Compound & Space group & System & Method & Remark & Result \\
\hline
(100) TaNbO$_{5}$ surface & Pmn2$_{1}$ & 5.7 Å thin film & PBEsol & - & ionisation energy 5.9 eV \\
RuAl$_{2}$ & P4/mmm & - & PBE & - & density of states within about 0.4 eV of the Fermi energy 0.365 states/eV per atom \\
TaSi$_{2}$C$_{3}$ & P3m1 & neutral vacancy on the tantalum sublattice (site 1 of 2), cell size N$_{atoms}$ = 48 & r2SCAN & - & density of states within about 0.4 eV of the Fermi energy 0.162 states/eV per atom \\
Ni (nickel) & Fm$\bar{3}$m & substitutional palladium impurity, substitution level 1/27 & RPBE & doubtful: it includes the strain energy of another functional's geometry & energy of substitution 0.2 eV \\
(100) ε-Au$_{3}$In surface & - & 7.1 Å thin film & PBEsol & - & specific surface energy 0.8 J m⁻² \\
(010) ordered In$_{0.5}$Al$_{0.5}$P$_{0.5}$As$_{0.5}$ surface & Pm & 18.4 Å thin film & PET-OMat-S+D3(BJ) (machine-learned potential) & - & specific surface energy 0.8 J m⁻² \\
(100) NaAlGe surface & P4/nmm & 6.2 Å thin film & PBEsol & - & density of states within about 0.2 eV of the Fermi energy 0.323 states/eV per atom \\
(11$\bar{2}$0) ordered Cd$_{0.5}$Zn$_{0.5}$S surface & R3m & 4.0 Å thin film & PBE0@PBE & - & calculated energy gap 4.1 eV \\